First-principles data

At the GGA-PBEsol level, Al<sub>3</sub>CuLa<sub>2</sub> (P3m1) shows a lowest optical phonon at the zone centre (negative if imaginary) of 45.78 cm⁻¹.
According to r²SCAN+D3(BJ)-ATM, CsKAuP (P21/m) (remark: doubtful) has a mean electronic relative permittivity of 6.260 and a long-wavelength refractive index (mean over directions) of 2.502.
According to PET-MAD-S 1.6 (machine-learned potential), Zn5SSe3Te (R3m) has a volume of 23.2 Å³/atom.
According to GGA-PBEsol, Al<sub>2</sub>NiRu (Fm-3m) has an elastic constant C44 of 123.8 GPa, a Poisson's ratio (Hill average) of 0.296, a longitudinal speed of sound in a polycrystal of 6.695 km/s, a transverse speed of sound in a polycrystal of 3.605 km/s and an elastic Debye temperature of 516.9 K.
According to HSE06 hybrid DFT, GaIn<sub>2</sub>N<sub>4</sub>Sc (Cm) (-2% isotropic strain within the (100) plane) (remark: without LO-TO splitting) has a top optical phonon of 660 cm-1.
At the GGA-PBEsol level, PPdZn (F-43m) shows a volume of 15.4 Å³/atom.
According to GGA-PBEsol, AgSc<sub>3</sub>Si<sub>2</sub>Zn<sub>3</sub> (P-62m) has a phonon-limited resistivity at 300 K of 23.2 μΩ cm.
At the MACE-MPA-0 (machine-learned potential) level, Ge<sub>4</sub>Hf<sub>3</sub>La<sub>4</sub>Zr (C2/m) shows a transverse speed of sound in a polycrystal of 1.906 km/s and an elastic Debye temperature of 215.0 K.